First-principles data

tetragonal zinc selenate (I41/a), +1.5% uniaxial strain parallel to [100] by r²SCAN+D3(BJ) => median ħω of optical transitions 9.731 eV
CuNbO3 (P21/c), +1.6% biaxial strain in the (100) plane, other dimensions held by DFT (r2SCAN) => median ħω of optical transitions 3.406 eV, E_strained − E_unstrained 6.066 meV atom⁻¹, mean in-plane stress σ∥ (positive = tensile) 5.762 GPa